crystal	case	method	remark	result
the reaction Ru(cymene)(chd)* → Ru(cyclo[CH2CHCHCHCHCH])(cymene)* + H* on Ru(0001)	chd: 1,3-cyclohexadiene, cymene: p-cymene	r2SCAN+rVV10//rev-vdW-DF2	the same calculation in rev-vdW-DF2 missed its lab check	activation barrier from the adsorbed reactant 0.90 eV; energy of the transition state relative to the gas-phase reactant -1.44 eV
two-atom system of uncharged Tc and Tl in free space	lowest electronic state found	scalar-relativistic r2SCAN	-	highest occupied orbital energy (1.5 Å apart) -4.54 eV; highest occupied orbital energy (1.6 Å apart) -3.95 eV; highest occupied orbital energy (1.8 Å apart) -4.05 eV; highest occupied orbital energy (2 Å apart) -4.34 eV; highest occupied orbital energy (2.2 Å apart) -4.22 eV; highest occupied orbital energy (2.4 Å apart) -3.94 eV
dissociative (e,2e) reaction of gas-phase C3F6 leading to neutral CF3CFCF and the F⁺ ion	parent molecule: hexafluoropropene	CCSD(T)//ωB97X-D3(BJ)	-	thermochemical threshold energy at 0 K 22.72 eV
inward diffusion of O at the Ni/Si-terminated NiSi(111) surface	axes b < a < c, the most weakly bound atom of an adsorbed layer of 5.2 O atoms/nm² (4 per cell), with the others left on the surface, from its most stable site on the surface to that up to 2.15 Å deep	BEEF-vdW + harmonic transition-state theory on rescaled rev-vdW-DF2 geometries and vibrations	not checked against measurements; the layer reconstructs the surface, and other reconstructions may be lower; rough, as the saddle is mainly a motion of other atoms; the saddle leads to a state with a displaced host atom	log10 of the rate constant in s⁻¹ (200 °C) -9.5; log10 of the rate constant in s⁻¹ (300 °C) -5.5; log10 of the rate constant in s⁻¹ (400 °C) -2.7
a-SiO2 with 1.4 free OH/nm²	recoil ejection of O from the surface, kick along the outward normal to the O atom, which has 2 O-Si bonds to the surface and lies 0.64 Å below the highest atom, 1.45 nm² cell at 0 K	PBEsol on r2SCAN geometries	not checked against measurements; a learned potential made the glass	frozen-atom removal energy (to take neutral O far away with every atom frozen) 9.47 eV
one adsorbed Ru atom on an W(211) substrate	-	transition-state theory on r2SCAN+rVV10 with PBEsol's prefactor	this method missed its lab check on barriers; the program warned about an electronic state; the slab's magnetism may be an artefact; the prefactor is assumed, and may be tenfold off	rate per path of exchange with a surface atom (25 °C) 1.8e-21 s⁻¹; rate per path of exchange with a surface atom (100 °C) 8.5e-15 s⁻¹; rate per path of exchange with a surface atom (250 °C) 3.4e-07 s⁻¹; rate per path of exchange with a surface atom (400 °C) 0.0055 s⁻¹
reaction Ti(CH3CH(CH3)O)3* → Ti(CH3CH(CH3)O)2* + CH3CH(CH3)O* on Si-terminated C54-TiSi2(111)	-	rev-vdW-DF2	this method missed its lab check; no saddle was found on the path	energy of the proposed path's top above the adsorbed reactant 0.89 eV
elementary step HCl* → Cl* + H* on N/Mo(110) (N precoverage 8.0 nm⁻²)	1.12 nm² cell	optB88-vdW//rev-vdW-DF2	the same calculation in rev-vdW-DF2 missed its lab check on clean surfaces' barriers; an adsorbed state may be short-lived	activation barrier from the adsorbed reactant 0.66 eV
Cu2O(100) with 5.6 bridging OH per nm² (a model of copper's native oxide)	reaction O-H* + WCl5 → O-WCl4* + HCl, 1.43 nm² cell, gas at 10 Pa	transition-state theory on r2SCAN+rVV10	this method missed its lab check on sticking probabilities; a lower, reacted state exists; an electron probably moves on adsorption; includes a rearrangement of the surface; with estimated vibrations	log10 of the net rate per site in s⁻¹, ignoring competing reactions (150 °C) 4.1; log10 of the net rate per site in s⁻¹, ignoring competing reactions (250 °C) 4.1; log10 of the net rate per site in s⁻¹, ignoring competing reactions (350 °C) 4.0; log10 of the net rate per site in s⁻¹, ignoring competing reactions (450 °C) 4.0
InP(110) slab with 6.1 HCl per nm² adsorbed on its originally bare surface	reaction HCl(g) → HCl(surface, split or whole), 1.47 nm² cell	HSE06//r2SCAN+rVV10	r2SCAN+rVV10 missed its lab check on metals; a rebuilt layer, which a real surface needn't reach	mean reaction energy (from zero up to this coverage) -1.07 eV; mean reaction energy (from 4.1 per nm² up to this coverage) -0.28 eV
hydroxylated monoclinic HfO2(001) with 7.6 bridging OH/nm²	reaction O-H* + (O)2Hf(NMe2)2* → (O)3Hf(NMe2)* + HNMe2 (later ligand exchange; following O-H* + Hf(NMe2)4 → O-Hf(NMe2)3* + HNMe2 and then O-H* + O-Hf(NMe2)3* → (O)2Hf(NMe2)2* + HNMe2; the grafted Hf is bonded to three O of the surface), 1.06 nm² cell	r2SCAN+rVV10	this method missed its lab check on barriers; may be largely strain	activation barrier 0.80 eV; reverse barrier (from the adsorbed products) 1.15 eV; overall barrier (largest rise from any state to a later one, desorption included) 1.21 eV
the reaction Co(CO)(NO)* → Co(NO)* + CO* on Co(0001)	-	optB88-vdW//rev-vdW-DF2	this method puts whole depositions too far uphill; a ligand is bound by another atom than usual	reaction energy (each species adsorbed separately) 0.19 eV
180° polarization domain wall on (10-10) in wurtzite-structure Al0.917Lu0.083N	the zigzag inversion boundary IDB*, one random arrangement of 216 sites	r2SCAN+rVV10	not checked against measurements	wall energy 207 mJ/m²; mean barrier for the wall to move one step, held flat 526 mJ/m²
amorphous Al2O3 with 7.2 OH per nm²	intact adsorbed AlCl3, coverage 0.90 per nm²	r2SCAN on r2SCAN+rVV10 geometries	one small patch, and a learned potential made the glass; the surface is metastable, as it has a lower form; a bond of the surface opens	shift of the vacuum level by the adsorbate (relative to the adsorbate-free surface) 0.95 eV
gaseous Ru(acac)3⁻	singlet, anion of: tris(acetylacetonato)ruthenium	ωB97X-D3(BJ)	-	Ru-O distance (center to ligand) 2.059 Å; smallest O-Ru-O angle 89 degrees; largest O-Ru-O angle 177 degrees
amorphous InGaZnO4	Ga atom (bonded to 4 O; 2.75 Å from the defect) at an O vacancy holding two H (charge 0; as two H on metals; the missing O was bonded to 1 In, 1 Ga and 1 Zn; nearest metals Ga at 1.9 Å, Zn at 2.3 Å, In at 2.5 Å, Ga at 2.8 Å and Ga at 3.1 Å)	HSE06 on r2SCAN geometries	such values missed their lab check; a learned potential made the glass; includes a lasting rearrangement of the glass	quadrupole coupling C_Q of ⁷¹Ga -18.0 MHz